At the r2SCAN+D3(BJ) level, C<sub>14</sub>H<sub>22</sub>Cl<sub>2</sub>Cu<sub>2</sub>N<sub>4</sub>O<sub>2</sub> in P-1, #2 shows a calculated direct gap E<sub>g</sub>,dir of 0.905 eV. According to DFT-r2SCAN, Mn<sub>4</sub>Co<sub>8</sub>ZnIn<sub>3</sub> in Pm-3m, #221 ((110) in-plane biaxial strain of -0.5%) (remark: doubtful) has a mean atomic volume of 13 Å3/atom. According to DFT-HSE06, Cu<sub>4</sub>Sc<sub>4</sub>Se<sub>7</sub>S in Imm2, #44 has a calculated band gap of 2.2 eV. At the AM05 level, MoCd<sub>12</sub> in Im-3, #204 shows an average DOS within approximately ±0.4 eV of the Fermi level of 0.445 states/eV per atom. According to SevenNet-l3i5+D3(BJ) (machine-learned potential), Sr<sub>2</sub>LaNbO<sub>6</sub> in C2/m, #12 has a formation energy per atom of -3.1 eV per atom. At the DFT-r2SCAN level, Ti<sub>2</sub>CoAl<sub>5</sub> in P4/mmm, #123 (at 3 GPa) shows an average DOS within approximately ±0.2 eV of the Fermi level of 0.455 states/eV per atom, a spin polarization P close to the Fermi level of -30.06 % and a maximum atom-resolved spin moment of 1.394 μB. At the PET-OMat-S (machine-learned potential) level, La<sub>3</sub>LuBiSb<sub>3</sub> in Amm2, #38 (remark: without LO-TO splitting) shows a highest Γ-point phonon frequency of 140 cm^-1. According to DFT-r2SCAN, CaAg<sub>6</sub>Ge<sub>2</sub> in P4/mmm, #123 has a D<sub>calc</sub> of 8.050 g/cc, a ⟨d<sub>NN</sub>⟩ of 2.704 Å, a lattice constant a of 4.358 Å, a c lattice constant of 9.044 Å and an average distance from the Ge site to its 5 nearest neighbors of 2.576 Å. At the vdW-DF2 level, Be<sub>2</sub>Sn<sub>2</sub>P<sub>3</sub>As in C2, #5 shows a K<sub>0</sub> of 61 GPa. According to r2SCAN+D4, AgAu<sub>3</sub>Al<sub>4</sub>O<sub>8</sub> in R-3m, #166 has a harmonic average of the effective mass of holes over crystal directions of 0.406 m_e. According to DFT (LDA), Cs<sub>2</sub>HI in P4/mbm, #127 ((001) in-plane biaxial strain of +0.5%) has a calculated direct gap E<sub>g</sub>,dir of 2.286 eV. According to Stillinger-Weber (force field), Zn<sub>2</sub>Hg<sub>2</sub>SSe<sub>3</sub> in P3m1, #156 ((0001) in-plane biaxial strain of +0.8%) has a strain-induced change in total energy of 1.111 meV atom⁻¹ and a mean biaxial stress (tension positive) of 0.919 GPa.